Computed values

With PBEsol on HSE06 geometries, we obtain for Ta on Zr's site next to a vacancy of O in monoclinic ZrO2 (P21/c) (charge 0, spin 1/2, on the O site with 4 Zr at a mean 2.21 Å, about C1 symmetry) a net spin on all the O atoms of 0.27 electrons, a net spin on all the Ta atoms of 0.46 electrons and a net spin on all the Zr atoms of 0.27 electrons.
Calculations on Ru on Zn's site in wurtzite ZnO (P63mc) (charge 0, spin 2, about Cs symmetry) with DFT-HSE06 yield a net spin on all the O atoms of 0.66 electrons, a net spin on all the Ru atoms of 3.27 electrons and a net spin on all the Zn atoms of 0.08 electrons.